Calculated properties

Task: estimate the DFT (r2SCAN) result for Zr2MoNi (P4/mmm).
Answer: λ_dip (reflectance) 460 nm and reflectivity at the dip 50 %

Task: estimate the r²SCAN+rVV10 result for Ca3N (P63/mcm).
Answer: λ_dip (reflectance) 500 nm and reflectivity at the dip 14 %

Q: What does DFT (r2SCAN) give for Cu2AuGeSe4 (I-42m)?
A: The λ_dip (reflectance) is 570 nm and the reflectivity at the dip is 22 %.

Q: What does DFT (r2SCAN) give for Sc6PdSb2 (P-62m)?
A: The λ_dip (reflectance) is 490 nm and the reflectivity at the dip is 36 %.

Q: What does DFT (r2SCAN) give for V2Co2Pd (P4/mbm)?
A: The λ_dip (reflectance) is 660 nm and the reflectivity at the dip is 59 %.

Q: What does DFT (r2SCAN) give for Ni2Si3 (P63/mmc)?
A: The λ_dip (reflectance) is 570 nm and the reflectivity at the dip is 39 %.

Q: What does r²SCAN+rVV10 give for Cs2Ag2Br5 (P4/mmm)?
A: The λ_dip (reflectance) is 530 nm and the reflectivity at the dip is 4 %.

Task: estimate the DFT (r2SCAN) result for La2Pd2Sn (P4/mbm).
Answer: λ_dip (reflectance) 540 nm and reflectivity at the dip 41 %

Q: What does DFT (r2SCAN) give for Hf2MnPd (P4/mmm)?
A: The λ_dip (reflectance) is 490 nm and the reflectivity at the dip is 47 %.

Q: What does DFT (r2SCAN) give for Ti2MnPt (P4/mmm)?
A: The λ_dip (reflectance) is 480 nm and the reflectivity at the dip is 40 %.

Task: estimate the DFT (r2SCAN) result for Ca2CuZn (P4/mmm).
Answer: λ_dip (reflectance) 470 nm and reflectivity at the dip 40 %

Q: What does DFT (r2SCAN) give for SmAgPb (P63mc)?
A: The λ_dip (reflectance) is 430 nm and the reflectivity at the dip is 47 %.

Q: What does DFT (r2SCAN) give for BaLaAg2 (Pmn21)?
A: The λ_dip (reflectance) is 460 nm and the reflectivity at the dip is 44 %.

Q: What does DFT (r2SCAN) give for Ti2Ni2PdPtAl2 (P-4m2)?
A: The λ_dip (reflectance) is 650 nm and the reflectivity at the dip is 42 %.

Q: What does DFT (r2SCAN) give for PrCuSi (P63/mmc)?
A: The λ_dip (reflectance) is 490 nm and the reflectivity at the dip is 28 %.

Task: estimate the DFT (r2SCAN) result for YCu5Al7 (Imm2).
Answer: λ_dip (reflectance) 720 nm and reflectivity at the dip 59 %

Q: What does DFT (r2SCAN) give for CaZrIr (P4/nmm)?
A: The λ_dip (reflectance) is 440 nm and the reflectivity at the dip is 30 %.

Task: estimate the r²SCAN+rVV10 result for TiSbSe4 (C2/m).
Answer: λ_dip (reflectance) 510 nm and reflectivity at the dip 30 %

Q: What does DFT (r2SCAN) give for Ca3Ga2Ge2 (C2/m)?
A: The λ_dip (reflectance) is 530 nm and the reflectivity at the dip is 41 %.

Q: What does DFT (r2SCAN) give for LaY2Au3 (P4/mmm)?
A: The λ_dip (reflectance) is 410 nm and the reflectivity at the dip is 26 %.

Task: estimate the DFT (r2SCAN) result for TmCoC2 (Amm2).
Answer: λ_dip (reflectance) 530 nm and reflectivity at the dip 34 %

Q: What does DFT (r2SCAN) give for BaSrAgZn (Amm2)?
A: The λ_dip (reflectance) is 480 nm and the reflectivity at the dip is 50 %.

Q: What does DFT (r2SCAN) give for TaBe2 (Fd-3m)?
A: The λ_dip (reflectance) is 540 nm and the reflectivity at the dip is 45 %.

Q: What does r²SCAN+rVV10 give for Sc4Te4Se (C2/m)?
A: The λ_dip (reflectance) is 440 nm and the reflectivity at the dip is 30 %.

Task: estimate the DFT (r2SCAN) result for Zr2NbAl (P4/mmm).
Answer: λ_dip (reflectance) 610 nm and reflectivity at the dip 50 %

Task: estimate the DFT (r2SCAN) result for Ba6Au5P (Immm).
Answer: λ_dip (reflectance) 410 nm and reflectivity at the dip 21 %

Q: What does DFT (r2SCAN) give for LaYAuZn (F-43m)?
A: The λ_dip (reflectance) is 540 nm and the reflectivity at the dip is 46 %.

Q: What does DFT (r2SCAN) give for SrAgAu2Zn (I-4m2)?
A: The λ_dip (reflectance) is 570 nm and the reflectivity at the dip is 62 %.

Q: What does DFT (r2SCAN) give for Zr5SnSb2 (I4/mcm)?
A: The λ_dip (reflectance) is 440 nm and the reflectivity at the dip is 40 %.

Q: What does DFT (r2SCAN) give for Ni2CuZn9 (P-1)?
A: The λ_dip (reflectance) is 660 nm and the reflectivity at the dip is 54 %.

Task: estimate the DFT (r2SCAN) result for La2Pd4InAl (P-3m1).
Answer: λ_dip (reflectance) 530 nm and reflectivity at the dip 35 %

Task: estimate the r²SCAN+rVV10 result for Pd3AuTe6 (R3).
Answer: λ_dip (reflectance) 660 nm and reflectivity at the dip 61 %